First-principles data

optB86b-vdW predicts that a 6-layer WS2 slab in AbA CaC AbA BcB CaC AbA registry (sites lettered from the bottom, anions in capitals) (remark: not checked against measurements) has a difference in mean electrostatic potential at the atomic sites (layer 2 minus layer 1, counted from the bottom) of 63.9 mV, a difference in mean electrostatic potential at the atomic sites (layer 3 minus layer 2, counted from the bottom) of -57.1 mV, a difference in mean electrostatic potential at the atomic sites (layer 4 minus layer 3, counted from the bottom) of -57.7 mV, a difference in mean electrostatic potential at the atomic sites (layer 5 minus layer 4, counted from the bottom) of -57.8 mV and a difference in mean electrostatic potential at the atomic sites (layer 6 minus layer 5, counted from the bottom) of -64.4 mV. optB86b-vdW predicts that a 6-layer stack of BN in Ab Bc Ca Ab Bc Ab stacking (sites lettered from the bottom, anions in capitals) (remark: not checked against measurements) has a difference in mean electrostatic potential at the atomic sites (layer 2 minus layer 1, counted from the bottom) of 163.2 mV, a difference in mean electrostatic potential at the atomic sites (layer 3 minus layer 2, counted from the bottom) of 147.4 mV, a difference in mean electrostatic potential at the atomic sites (layer 4 minus layer 3, counted from the bottom) of 146.3 mV, a difference in mean electrostatic potential at the atomic sites (layer 5 minus layer 4, counted from the bottom) of 138.6 mV and a difference in mean electrostatic potential at the atomic sites (layer 6 minus layer 5, counted from the bottom) of -156.9 mV. HSE06 on r2SCAN+rVV10 geometries predicts that an AbA–CaC–BcB–CaC–AbA–BcB-stacked 6-layer WSe2 (sites lettered from the bottom, anions in capitals) (remark: not checked against measurements) has a difference in mean electrostatic potential at the atomic sites (layer 2 minus layer 1, counted from the bottom) of 53.0 mV, a difference in mean electrostatic potential at the atomic sites (layer 3 minus layer 2, counted from the bottom) of 46.1 mV, a difference in mean electrostatic potential at the atomic sites (layer 4 minus layer 3, counted from the bottom) of -45.9 mV, a difference in mean electrostatic potential at the atomic sites (layer 5 minus layer 4, counted from the bottom) of -46.9 mV and a difference in mean electrostatic potential at the atomic sites (layer 6 minus layer 5, counted from the bottom) of -52.8 mV.